DFT (r2SCAN) predicts that orthorhombic AlMnZr (Cmcm) has a density of 5.56 g/cm³.